When t-phase (P42/nmc) HfO2 containing 12.5 at.% Y on a cation basis and compensating V_O on 3.12% of the O sites, with Y successively filling adjacent cation planes parallel to (001) of the polar phase (no applied stress or strain, modeled with a Hf28Y4O62 cell) is calculated with r²SCAN+rVV10 (remark: this method missed its lab check; the tetragonal cell is distorted, and is tetragonal only on average), the mean static k value at fixed strain is 28.3, the lowest principal clamped static permittivity ε^S is 23.6, the intermediate principal clamped static permittivity ε^S is 30.3 and the maximum principal value of the clamped static dielectric tensor (constant strain) is 31.1.
We ran r2SCAN on monoclinic HfO2 (P21/c) alloyed with Sn at 6.25% of the metal sites (coherent with the (111) plane of the polar phase at 0% biaxial strain, in its own most stable orientation, one SQS supercell (Hf30Sn2O64)) (remark: not checked against measurements) and found that its mean static k value at fixed strain is 25.3, its clamped static ε⊥, with the long axis at approx. 55° and the twofold axis at approx. 55° to the film normal and the normal within its acute angle is 20.3, its orientationally averaged ε∞ is 4.51, its lowest principal clamped static permittivity ε^S is 15.1, its intermediate principal clamped static permittivity ε^S is 22.8 and its maximum principal value of the clamped static dielectric tensor (constant strain) is 37.9.
We ran r²SCAN+rVV10 with PBEsol's Born charges and ε∞ on LaAlO3 perovskite ((111) epilayer, in-plane strain 0%, space group C2/c, pseudocubic a ≤ b ≤ c, monodomain, strain clamped, T = 0 K) (remark: not checked against measurements; its symmetry isn't settled) and found that its avg. static dielectric constant κ is 26.3, its out-of-plane static dielectric constant is 25.5, its static dielectric constant along a is 26.0, its static κ along the b axis is 26.4 and its c-axis static κ is 26.5.
When monoclinic (P21/c) HfO2 with Al on 6.25% of the cation sites and Nb on 6.25% of the cation sites (stress-free, one quasi-random Hf28Al2Nb2O64 cell) is calculated with r²SCAN+rVV10, the mean static k value at fixed strain is 18.3, the lowest principal clamped static permittivity ε^S is 15.1, the intermediate principal clamped static permittivity ε^S is 19.2 and the maximum principal value of the clamped static dielectric tensor (constant strain) is 20.7.